DFT results

Formula	Case	Method	Remark	Result
SrZrO3 perovskite with 2 Sc on Zr sites and 1 oxygen vacancy per 8 f.u.	lowest arrangement found, stress-free, space group Pm	r2SCAN+rVV10	not checked against measurements	mean bond length of Sr 2.670 Å; shortest bond of Sr 2.486 Å; effective coordination number of Sr 7.5; largest displacement of Sr from its ideal site 0.21 Å; mean bond length of Zr 2.096 Å; shortest bond of Zr 2.074 Å
a (110) superlattice of perovskite SrTiO3 and SrHfO3	3 and 1 cation planes in turn, stress-free, space group P21	r2SCAN+rVV10	not checked against measurements	mean bond length of Sr 2.732 Å; shortest bond of Sr 2.545 Å; effective coordination number of Sr 10.6; largest displacement of Sr from its ideal site 0.14 Å; mean bond length of Ti 1.949 Å; shortest bond of Ti 1.835 Å
perovskite SrZrO3 with 1 Ta for Zr and 1 N for O in 8 formula units	lowest arrangement found, stress-free, space group P1	r2SCAN+rVV10	not checked against measurements	mean bond length of Sr 2.686 Å; shortest bond of Sr 2.488 Å; effective coordination number of Sr 8; largest displacement of Sr from its ideal site 0.20 Å; mean bond length of Zr 2.096 Å; shortest bond of Zr 2.076 Å